First-principles data

| Formula | Symmetry | Method | Remark | Energy of mixing from Ta3Ti5Si8 and Ta3Hf5Si8 in the Pmm2 structure [meV/atom] |
|---|---|---|---|---|
| Ti<sub>4</sub>HfTa<sub>3</sub>Si<sub>8</sub> | Pmm2 | rVV10 | doubtful: it includes the strain energy of another functional's geometry | 3.354 |